Simulation summary

Sn_2 cluster on Ru(0001) fully covered with H occupying the fcc hollow sites (lowest-lying isomer found, unreacted with the support) was studied in RPBE (remark: the same calculation in r2SCAN+rVV10 missed its lab check), where its binding energy per atom relative to free atoms (positive = bound) equals 2.81 eV.
the aqueous cleavage of the B-O bond of BF2-OSi(OH)3 (a cluster model of borosilicate glass) by two HF (3 further explicit waters, etchant at 1 mol/L, its parts already together, associative path) was studied in ωB97M-V/SMD//B3LYP-D4 (remark: this method missed its lab check; rough, as its top isn't a saddle), where its Gibbs energy of activation at 25 °C taken as the largest increase from the reactants or any preceding minimum equals 76.8 kJ mol⁻¹ and its log₁₀(k_TST/s⁻¹) per bond (25 °C, [preassociated etchant] = 1 M) equals -0.7.
a slab model of the monoclinic ZrO2 (111) surface (P21/c, free-standing, 6 cation layers) (unpassivated slab, 1 Al in place of Zr and 1 interstitial H per 49 Å² in-plane cell, dopants in the topmost cation layer) was studied in LDA on r2SCAN+rVV10 geometries (remark: not checked against measurements; includes a lasting rearrangement of the host), where its dopant solution energy (sources: corundum and H2O, sink: monoclinic ZrO2) equals -0.030 eV per Al and its doping-induced change in the vacuum level difference (dopant-side surface minus opposite surface) equals -0.42 eV.
Rh substituting for one Al atom in the top layer of Al/Sc-terminated Al3Sc(111) (Rh does not stay on-site when relaxed) was studied in RPBE on rescaled rev-vdW-DF2 geometries (remark: the same calculation in rev-vdW-DF2 missed its lab check on pure metals), where its reaction energy ΔE for host + Rh(s) → Rh-substituted host + Al(s) equals -0.68 eV and its ΔE_seg (this site minus the equivalent site at 4.9 Å depth) equals 0.26 eV.
CH3NH on Pt(111) was studied in rev-vdW-DF2, where its Bader charge on the adsorbate (net) equals -0.06 e, its Δφ on adsorption at 1.29 nm² per adsorbate equals -0.69 eV and its top harmonic vibrational frequency of the adsorbed species equals 3314 cm⁻¹.
Sn adatom on freestanding monolayer 1T-HfS2 was studied in rev-vdW-DF2 (remark: depends on the cell's size; a carrier spreads over the cell; not checked against measurements), where its binding energy of the free neutral atom to the sheet (positive if bound) equals 2.35 eV.
Within r2SCAN+rVV10, the band of the antisymmetric deformation of CH3 bonded to C (2 modes per cell) at the reacting site after the step EtSH → SEt* + H* (EtSH dissociates at a bond to H) on pristine Cu(111) (in-plane cell area of 0.9 nm²) (remark: not checked against measurements; the product may have lower forms) is found to have a surface-normal component of the infrared intensity per cell of 6.7 km/mol.
Within PBEsol on rescaled r2SCAN geometries, the bound He–vacancy pair, with the vacancy on the Si site, in Ti5Si3 (pentatitanium trisilicide) [#193] (remark: not checked against measurements) is found to have a log₁₀(N_vac/N_host) for a trapped He fraction of 0.5 at T = 100 °C of -13.1, a log₁₀(N_vac/N_host) for a trapped He fraction of 0.5 at T = 400 °C of -7.7 and a log₁₀(N_vac/N_host) for a trapped He fraction of 0.5 at T = 800 °C of -5.2.
gaseous Sc(NH2)(OiPr)2⁺ (doublet, cation of: amidodiisopropoxoscandium) was studied in ωB97X-D3(BJ), where its ZPVE equals 6.013 eV.
Within harmonic transition-state theory on RPBE//rev-vdW-DF2, the reaction CH3Cl* → CH3* + Cl* on Al-terminated Ni2Al3(10-11) is found to have a log₁₀ of the forward rate constant k_f (s⁻¹) at 200 °C of 11.2, a log₁₀ of the forward rate constant k_f (s⁻¹) at 300 °C of 11.5, a log₁₀ of the forward rate constant k_f (s⁻¹) at 400 °C of 11.8, a log10 of the reverse rate constant in s⁻¹ at 300 °C, per site at unit coverages of -11.2 and a log10 of the probability of reaction per surface impingement from the gas at 300 °C of -3.2.
Ga at the Cu(111)/α-quartz SiO2(0001) coincidence interface with O-terminated SiO2 (solute in place of Cu, 1.4 Å away from the interface plane, areal density one solute per 0.66 nm², 4:1 cell matching, rotation angle 0°, SiO2 in-plane strains of 2.8% and 2.8%) was studied in r²SCAN (remark: not checked against measurements; an idealized interface, with no sites tried inside the SiO2), where its energy of the segregated solute minus that of the solute on a substitutional site in bulk Cu equals 0.02 eV.
one Au atom dissolved in the fluorosilicate dielectric (SiOF) with 7% F (mean over the most stable site of each cell) was studied in r²SCAN (remark: not checked against measurements; the glass is a bond-switching model; inside a band), where its (2+/+) double donor level above the valence band equals -0.88 eV.
Within r²SCAN, molybdenum-site tin (Sn(Mo)) in MoC (molybdenum monocarbide) [#187] (remark: not checked against measurements) is found to have a Sn impurity formation energy, referenced to bulk Sn and bulk Mo of 5.35 eV.
An O atom (of a hydroxyl; neighbours In at 2.17 Å (which has 6 O), In at 2.23 Å (6 O); H at 0.986 Å; 0.99 Å from the defect) at interstitial H (charge -1; as a hydroxyl; nearest metals Zn at 2.5 Å, In at 2.6 Å, In at 2.6 Å, Zn at 2.7 Å and In at 2.9 Å) in amorphous In-Zn-O with In:Zn = 2:1 was studied in HSE06 ΔSCF on r2SCAN geometries (remark: a learned potential made the glass; it may ionize in a larger cell; metals trap two of the electrons, and in HSE06 such forms are almost never as stable as charge +1; includes a lasting rearrangement of the glass; without the cell's charged background, about 0.2 eV higher per unit of positive charge), where its oxygen 1s core-level binding energy minus its mean value in the film without defects equals 1.16 eV.
a bilayer of SnSSe (Se-Sn-S from the bottom) on SnSSe (S-Sn-Se from the bottom) midway between AbC AcB and AbC BaC stacking (stacking listed bottom to top, anions in uppercase) was studied in DFT-LDA (remark: not checked against measurements), where its energy measured from that of the AbC AcB stacking sequence equals 26.17 meV per unit cell and its vdW gap d_vdW (atomic plane to atomic plane) equals 2.998 Å.
A Zn atom (bonded to 4 O; 2.67 Å from the defect) at an O vacancy holding two H (charge 0; as two H on metals; the missing O was bonded to 1 Ga and 3 Zn; nearest metals Zn at 2.0 Å, Ga at 2.2 Å, Zn at 2.3 Å, Zn at 2.3 Å and Ga at 3.3 Å) in amorphous Ga-Zn-O with Ga:Zn = 1:2 was studied in LAK on r2SCAN geometries (remark: such values missed their lab check; a learned potential made the glass), where its ⁶⁷Zn quadrupole coupling constant (C_Q) equals -16.2 MHz.
Within optB88-vdW//rev-vdW-DF2, the reaction MoCp2Cl2* → Mo(cyclo[CCHCHCHCH])CpCl2* + H* on Mo(110) precovered with 24.0 B per nm² (1.75 nm² cell) (remark: the same calculation in rev-vdW-DF2 missed its lab check on clean surfaces' barriers; the barrier may be too high, as the path starts above the reactants' lowest state; the search may have missed a lower arrangement of the layer; further bonds break past the saddle) is found to have an E_TS − E_IS, with the adsorbed reactant as initial state of 1.50 eV and an apparent activation barrier, referenced to the gas-phase reactant of -0.63 eV.
An O atom (bonded to 4 Zn; to 1 In and 4 Zn without the defect; 3.77 Å from the defect) at an O vacancy holding two H (charge 0; as two H on metals; the missing O was bonded to 1 In and 3 Zn; nearest metals Zn at 1.9 Å, Zn at 2.0 Å, In at 2.1 Å, Zn at 2.7 Å and Zn at 2.9 Å) in amorphous In-Zn-O with In:Zn = 1:2 was studied in r²SCAN (remark: such values missed their lab check; a learned potential made the glass), where its nuclear quadrupole coupling constant C_Q of ¹⁷O equals 2.96 MHz and its asymmetry η_Q of the quadrupole coupling tensor equals 0.61.
An O atom (neighbours In at 2.09 Å (which has 5 O), In at 2.22 Å (6 O), In at 2.24 Å (6 O), In at 2.25 Å (6 O)) in amorphous mixed oxide of indium, gallium and zinc in the atomic proportions 10:1:1 (defect-free, melt-quenched sample 5, broadened by 1 eV, energy scale aligned to the experimental peak of ZnO) was studied in r2SCAN with half a core hole (remark: such values missed their lab check; a learned potential made the glass), where its O K-edge XANES onset energy at σ = 0.25 Mb equals 531.57 eV, its center of gravity of the O K-edge absorption from 528 to 548 eV equals 538.21 eV, its energy of the 1st of 2 peaks in the oxygen K-edge X-ray absorption spectrum equals 533.7 eV and its energy of the 2nd of 2 maxima in the oxygen K-edge X-ray absorption spectrum equals 538.7 eV.
the reaction Cu(hfac)(vtms)* → Cu(hfac)* + vtms* on Al-terminated θ-CuAl2(001) precovered with 1.6 hfac per nm² (1.83 nm² cell, hfac: hexafluoroacetylacetonate, vtms: vinyltrimethylsilane, SiC5H12) was studied in optB88-vdW//rev-vdW-DF2 (remark: the same calculation in rev-vdW-DF2 missed its lab check on clean surfaces' barriers; the surface itself rearranges; the layer rearranges into a higher form than its reference, and a lower one may exist; it binds differently on the clean surface; the clean surface's value is doubtful; further bonds break past the saddle), where its coverage-induced shift of the transition-state energy from its clean-surface value, both relative to the gas phase equals 0.59 eV.
a V_O–H complex near the Al2SiO5/GaN(0001) interface (1.1 Å deep in a-Al2SiO5 on N-face GaN (000-1), interface 2) was studied in r²SCAN (remark: one site in one model; shallow levels aren't counted; the passivant doesn't stay bonded at the defect; includes a wider rearrangement of the stack; its depth differs with its charge), where its energetically favoured charge state with E_F at the top of the GaN valence band equals 3 e and its thermodynamically stable charge state at E_F = E_CBM in GaN equals 1 e.
Within r2SCAN+rVV10//rev-vdW-DF2, OH adsorbed on Rh(211) with an Cl precoverage of 5.6 nm⁻² (in-plane cell area 1.07 nm²) (remark: the same calculation in rev-vdW-DF2 missed its lab check on clean surfaces; the slab's lower magnetic state isn't used) is found to have an E_form using H2O gas and H2 gas as references of 0.00 eV and an adsorption energy penalty vs. the clean surface (positive = weaker binding) of 0.70 eV.
fcc Al Σ7 (321)[-111] symmetric tilt GB with Hg substituted for Al (areal density of 1 Hg per 0.30 nm² of interface, extension normal to the interface at 0 K, in-plane cell vectors frozen, 52-site bicrystal, minimum width 4.9 Å, interfaces 14 Å apart, strain relative to the Hg-free bicrystal length, tensile stress positive) was studied in r²SCAN (remark: not fully relaxed), where its stress along the loading direction at 21% strain equals 4.4 GPa.
Within LAK with a full core hole on r2SCAN geometries, an O atom (neighbours Ga at 1.83 Å (which has 4 O), Ga at 1.89 Å (4 O), Zn at 2.02 Å (4 O)) in amorphous Ga-Zn-O with Ga:Zn = 2:1 (defect-free, melt-quenched sample 1, broadened by 1 eV, energy scale aligned to the experimental peak of ZnO) (remark: such values missed their lab check; a learned potential made the glass) is found to have an O K-edge XANES onset energy at σ = 0.25 Mb of 532.40 eV, a center of gravity of the O K-edge absorption from 528 to 548 eV of 538.69 eV, an energy of the 1st of 3 peaks in the oxygen K-edge X-ray absorption spectrum of 533.9 eV, an energy of the 2nd of 3 maxima in the oxygen K-edge X-ray absorption spectrum of 542.7 eV and a position of the 3rd of 3 oxygen K-edge X-ray absorption peaks of 546.7 eV.